DFT results

Calculations on a Si-for-Al substitution (Si_{Al}) (site 2 of 4) in InAl2N3 (P3m1, No. 156) (site fraction 1/12) with r²SCAN+D4 (remark: doubtful) yield a total magnetic moment per cell of 0.002 Bohr magnetons and a largest on-site spin moment of 0.000 Bohr magnetons.
With SCAN, we obtain for Ta2NbVO10 (Pm, No. 6) (remark: doubtful: it includes the strain energy of another functional's geometry) a ΔE_f of -2.75 eV/atom.
With DFT-PBE, we obtain for the (0001) facet of delta-Al3Ni2 (9.8 Å thick film) a computed band gap of 0.00 eV.
Calculations on a 2D form of Ge2AsP with revPBE yield a ΔE_f of -0.03 eV/atom.